Simulation summary

| compound | symmetry | case | functional | result |
|---|---|---|---|---|
| Hf2TiTe6 | P-3m1 | - | rVV10 | N(E) within ~0.2 eV of E_F 0.406 states/eV per atom; Hill-averaged shear modulus G_H 19.50 GPa; VRH-averaged elastic modulus E 48.25 GPa; elastic tensor component C11 72.00 GPa; elastic tensor component C12 16.12 GPa; elastic tensor component C13 15.58 GPa |
| Heusler LuAu₂In | - | - | HSE06 hybrid DFT | N(E) within ~0.2 eV of E_F 0.344 states/eV per atom; mean Fermi speed 10.23 10⁵ m/s |
| MoP4 | C2/c | - | r2SCAN meta-GGA | N(E) within ~0.2 eV of E_F 0.065 states/eV per atom |
| Y₂NBi | P4/nmm | +2% (110) biaxial strain, out-of-plane dimension fixed | AM05 | N(E) within ~0.2 eV of E_F 0.108 states/eV per atom; energy relative to the unstrained structure 10.23 meV/atom; mean biaxial stress (tension positive) 3.413 GPa |
| Hf₂As₃S | P4mm | - | mTASK | N(E) within ~0.2 eV of E_F 0.153 states/eV per atom |
| Rh2CuSi2 | P4/mbm | - | DFT (PBEsol) | N(E) within ~0.2 eV of E_F 0.215 states/eV per atom; Hill-averaged shear modulus G_H 67.92 GPa; VRH-averaged elastic modulus E 184.6 GPa; elastic tensor component C11 277.7 GPa; elastic tensor component C12 211.2 GPa; elastic tensor component C13 147.0 GPa |
| Hf2TaNbGe2 | P-4m2 | - | MS1 | N(E) within ~0.2 eV of E_F 0.357 states/eV per atom |
| ZrAgGa2 | P4/mmm | - | DFT-LDA | N(E) within ~0.2 eV of E_F 0.348 states/eV per atom; mean Fermi speed 6.355 10⁵ m/s |
| Nb₂HfC₃ | Immm | - | HSE06 hybrid DFT | N(E) within ~0.2 eV of E_F 0.250 states/eV per atom |
| CaLu₂Ru | P4/mmm | - | r2SCAN meta-GGA | N(E) within ~0.2 eV of E_F 0.579 states/eV per atom; unscreened plasma energy averaged over polarisation directions 3.463 eV; intraband plasma frequency ω_p (E ∥ ab) 2.959 eV; Drude plasma energy ħω_p along the c axis 4.298 eV; ρ_0λ averaged over transport directions 21.77 10⁻¹⁶ Ω m²; ρλ perpendicular to the c-axis 28.03 10⁻¹⁶ Ω m² |
| ordered Zr₀.₅Ti₀.₅MoN | Pm | - | WC | N(E) within ~0.2 eV of E_F 0.572 states/eV per atom |
| YZrB₄ | P6/mmm | - | HSE06 hybrid DFT | N(E) within ~0.2 eV of E_F 0.186 states/eV per atom |
| Ti₆HfAl | P6̄m2 | +0.5% isotropic strain within the (0001) plane | HSE06 hybrid DFT | N(E) within ~0.2 eV of E_F 0.575 states/eV per atom; energy relative to the unstrained structure 0.704 meV/atom; mean biaxial stress (tension positive) 1.222 GPa |
| ZnAl₃ | P6̄m2 | - | HISS | N(E) within ~0.2 eV of E_F 0.305 states/eV per atom; mean Fermi speed 11.07 10⁵ m/s; Hill-averaged shear modulus G_H 19.33 GPa; VRH-averaged elastic modulus E 53.62 GPa; elastic tensor component C11 119.6 GPa; elastic tensor component C12 55.78 GPa |
| Sc₂ZrGa | P4/mmm | - | r2SCAN meta-GGA | N(E) within ~0.2 eV of E_F 0.867 states/eV per atom; mean Fermi speed 2.984 10⁵ m/s; unscreened plasma energy averaged over polarisation directions 3.832 eV; intraband plasma frequency ω_p (E ∥ ab) 4.296 eV; ρ_0λ averaged over transport directions 13.41 10⁻¹⁶ Ω m²; ρλ perpendicular to the c-axis 10.89 10⁻¹⁶ Ω m² |
| Ti₅Rh₃ | P4/mmm | - | r²SCAN+rVV10 | N(E) within ~0.2 eV of E_F 0.695 states/eV per atom |
| Nb₂Pt | I4/mcm | at the lattice parameters of Nb₂Co | AM05 | N(E) within ~0.2 eV of E_F 0.887 states/eV per atom |
| Cu₂ZnGeSe₃Te | Cm | at the lattice parameters of Cu₂CdGeSe₃Te | optB86b-vdW | N(E) within ~0.2 eV of E_F 0.093 states/eV per atom |
| TaNbGe | Fmmm | [001] axis strained uniaxially by -1% | HSE06 hybrid DFT | N(E) within ~0.2 eV of E_F 0.462 states/eV per atom; energy relative to the unstrained structure 1.562 meV/atom; uniaxial stress σ (positive in tension) -2.841 GPa |
| PdAuIn2 | P-3m1 | - | DFT-LDA | N(E) within ~0.2 eV of E_F 0.421 states/eV per atom; mean Fermi speed 9.077 10⁵ m/s |
| La₂Sc₃P₄As | Imm2 | +1.6% isotropic strain within the (010) plane | DFT (PBEsol) | N(E) within ~0.2 eV of E_F 0.135 states/eV per atom; energy relative to the unstrained structure 7.079 meV/atom; mean biaxial stress (tension positive) 3.110 GPa |
| TiCo₄Cu₃ | I4/mmm | - | SOGGA | N(E) within ~0.2 eV of E_F 1.162 states/eV per atom; spin polarization near the Fermi level -60.65 %; maximum spin magnetic moment on a single atom 1.236 μ_B |
| MoCo3 | Pmmn | - | AM05 | N(E) within ~0.2 eV of E_F 0.955 states/eV per atom; spin polarization near the Fermi level -12.02 %; maximum spin magnetic moment on a single atom 0.626 μ_B |
| RhPt | R3̄m | - | OFR2 | N(E) within ~0.2 eV of E_F 1.663 states/eV per atom; mean Fermi speed 4.279 10⁵ m/s |